Calculated properties

K2La2SnS6 (C2/m)
functional: r2SCAN+rVV10 shifted to the HSE06 gap
calculated absorption onset relative to the band gap: 0.24 eV
threshold energy for direct absorption of 10 per micrometer: 2.77 eV
direct absorption coefficient at 589 nm: 0.00 per μm
ideal solar conversion efficiency of a 0.5 micron thick PV cell without phonon-assisted absorption: 9.6 %

NaV2Br6 (C2/m)
functional: r2SCAN+U+rVV10
interband contribution to ε2 at 0.5 eV: 0.50
interband contribution to ε2 at 0.75 eV: 0.83
interband contribution to ε2 at 1 eV: 0.37
interband contribution to ε2 at 1.25 eV: 0.04
interband contribution to ε2 at 1.5 eV: 0.03
interband contribution to ε2 at 2 eV: 0.42